| Crystal | Symmetry | Case | lab value | Theory | Remark | Result |
|---|---|---|---|---|---|---|
| Au3CuIn2 | P4mm | - | - | GGA-PBEsol | - | K_0 114 GPa |
| rock-salt SrTe | - | - | - | MACE-MPA-0 (machine-learned potential) | - | volume 37.9 Å^3/atom |
| AsIn3Sb2(010) slab | Imm2 | 13.8 Å thick | - | r²SCAN | - | E_vac − E_VBM 4.81 eV |
| Al3GePdPt3 | P1 | - | - | PW91 | doubtful: it includes the strain energy of another functional's geometry | energy relative to the composition-weighted average of Pd4Al3Ge and Pt4Al3Ge in their R3 forms -9.467 meV atom⁻¹ |
| GeO4Si(001) slab | P21/c | 7.0 Å thick | - | PBE0@PBE | - | computed band-gap energy 5.61 eV |
| Ge(001) slab | - | H-terminated 7.1 Å slab | - | GGA-PBE | - | computed smallest direct gap 1.489 eV |
| cubic Si2Sr | - | neutral H interstitial, calculated in a cell of 24 atoms | - | GGA-PBEsol | - | displacement d_max of the most displaced host atom 0.244 angstrom |
| HfK2Li2N4Ti | I-42m | - | - | GGA-PBE | - | maximum phonon frequency at Γ (simulation cell) 731.7 cm-1; energy relative to the composition-weighted average of KLiTiN2 and KLiHfN2 in their P-4m2 forms 6.604 meV atom⁻¹; reciprocal of the direction-averaged inverse hole effective mass 1.033 mₑ; modulus of rigidity (Hill average) 25.26 GPa; Young's modulus (Voigt–Reuss–Hill average) 66.77 GPa; ν_H 0.322 |
| GeSiW2(11-20) slab | P-6m2 | 9.4 Å thick | - | GGA-PBEsol | - | workfunction 4.60 eV |
| MgCd5Se3Te3 | P3m1 | P substituting for Te (next to 3 Cd and 1 Mg), 1 in 9 | - | GGA-PBEsol | doubtful | net μ_spin per cell 0.253 μ_B; largest local spin magnetic moment μ_spin 0.030 μ_B |
| fluorite-type Al2Pt(110) slab | - | 8.4 Å thick | - | GGA-PBEsol | - | workfunction 4.54 eV |
| SSb2Te2 | C2/m | - | - | PBEsol+D3 | doubtful: it includes the strain energy of another functional's geometry | heat of formation -0.15 eV atom⁻¹ |
| Al3As2Sb | P3m1 | Sn on the Sb site, 1/4 substitution | - | GGA-PBE | doubtful: the moment doesn't fit the electron count, so bands are partly filled on this k-mesh | net μ_spin per cell 0.555 μ_B; largest local spin magnetic moment μ_spin 0.077 μ_B |
| Cs2FN | - | slab model of the (100) surface, thickness: approx. 7 Å, indexing: ordered cell, substitution: K for outermost Cs | - | GGA-PBEsol | - | mean nearest-neighbour distance 2.297 angstrom; thickness d from the bottommost to the topmost atom 5.220 angstrom; nearest-neighbor distance between a substituted site and the rest of the film 2.545 angstrom |
| brookite TiO2 | Pbca | (010) surface, 4.6 Å film | bulk TiO2 (brookite, Pbca): band gap = 3.0 eV | HSE | - | computed smallest direct gap 5.051 eV |
| Zr4PtZn | C2/m | (100) surface, 21.4 Å film | - | GGA-PBE | - | computed band-gap energy 0.00 eV |
| B27 SiTi(001) slab | - | 7.4 Å thick | - | DFT-LDA | - | surface energy 2.86 J m-2 |
| Ca2GeSi2Zn | Pmm2 | - | - | GGA-PBE | - | DOS near E_F (about ±0.4 eV) 0.339 states/eV per atom |
| O2Zr(100) slab | P42/nmc | 5.4 Å thick | bulk O2Zr (tetragonal, P42/nmc): band gap = 5.8 eV | GGA-PBE | - | computed band-gap energy 2.55 eV |
| MnP-type GeNi(001) slab | - | 5.8 Å thick | - | DFT-LDA | doubtful: it includes the strain energy of another functional's geometry | surface energy 1.76 J m-2 |
| AsIn3PSb(010) slab | Imm2 | 4.4 Å thick | - | GGA-PBE | - | E_vac − E_VBM 4.78 eV |
| rutile HfO2 | - | - | HfO2 (monoclinic, P21/c): formation enthalpy = -1144.7 kJ/mol, or -3.9547 eV/atom (298 K) | TPSS | doubtful: it includes the strain energy of another functional's geometry | heat of formation -3.57 eV atom⁻¹ |
| RuB2 | Pmmn | neutral B-on-Ru antisite, 24-atom cell, Ru-rich | - | r²SCAN+rVV10 | doubtful: it includes the strain energy of another functional's geometry | E_f 4.90 eV |
| InNaO2 | R-3m | - | - | GGA-PBEsol | - | low-frequency dielectric constant 10.4 |